Calculated properties

When CaAl2Ge2 [P-3m1, #164] is calculated with WC, the density of states within about 0.2 eV of the Fermi level is 0.120 states/eV per atom.